DFT-HSE06 gives Be2BO2(BO3) (space group Ima2, no. 46) a calculated minimum direct band gap of 7.45 eV.
DFT-HSE06 predicts that orthorhombic B6S has a calculated minimum direct band gap of 3.94 eV.
DFT-r2SCAN predicts that TlAgS2 (space group P-1, no. 2) (spin-restricted) has a calculated minimum direct band gap of 1.34 eV.
DFT-HSE06 predicts that Li3HTeO5 (space group P-1) has a calculated minimum direct band gap of 4.74 eV and a bandgap calculated with spin–orbit coupling (SOC) of 4.67 eV.
DFT-HSE06 predicts that Cu2Ge3O8 (space group C2/m, no. 12) has a calculated minimum direct band gap of 3.74 eV, a ρ of 5.87 g cm⁻³ and an energy above the convex hull of competing phases of 68 meV atom⁻¹.
DFT-r2SCAN gives NaZnAl2N3 (space group Pnnm, no. 58) a calculated minimum direct band gap of 1.97 eV.
B3LYP gives Ta3N3SeS2 (space group P-31m, no. 162) a calculated minimum direct band gap of 1.70 eV, a bandgap calculated with spin–orbit coupling (SOC) of 1.54 eV, a ρ of 5.23 g cm⁻³ and an energy above the convex hull of competing phases of -2 meV atom⁻¹.
DFT-HSE06 predicts that CaSeO4 (space group P-43m) has a calculated minimum direct band gap of 6.30 eV and a bandgap calculated with spin–orbit coupling (SOC) of 5.80 eV.